| compound | space group | system | theory | remark | result |
|---|---|---|---|---|---|
| pristine iridium (111) substrate | - | N atom (in C6H18HfN3; bonded to 2 C and Hf, and to Ir of the surface; one of 2 alike) of the adsorbed product of the step Hf(NMe2)4 → Hf(NMe2)3* + NMe2*, adsorbed at a surface density of 0.98 × 10¹⁴ per cm² | PBEsol ΔSCF on r2SCAN+rVV10 geometries | its lab check passed, but had no case like this; the product may have lower forms | EB(N 1s) (EF = 0, calibrated to one experimental line) 398.77 eV |
| pristine rhodium (111) substrate | - | O atom (bonded to 3 Rh of the surface) of adsorbed atomic O, adsorbed at a surface density of 1.01 × 10¹⁴ per cm² | RPBE ΔSCF on r2SCAN+rVV10 geometries | - | EB(O 1s) (EF = 0, calibrated to one experimental line) 529.97 eV |
| InAl7N8 | Cm | interstitial Ni, an ordered alloy | DD-RSH-CAM | a lower state may be missing; this method missed its lab check | highest stable charge state 2 e; lowest stable net charge 0.00 e |
| an adlayer of atomic Si on Si-terminated tetragonal WSi2(112) | - | 1.24 nm² cell | r2SCAN+rVV10//rev-vdW-DF2 | not checked against measurements; at best metastable in rev-vdW-DF2 | average formation energy per adsorbate at a coverage of 19.3 nm⁻², relative to gas-phase SiH₄ and H₂ 0.23 eV |